Simulation summary

We ran GGA-PBEsol on ordered Ge₀.₇₅Si₀.₂₅ (space group P4̄m2) and found that its bulk elastic modulus is 75 GPa.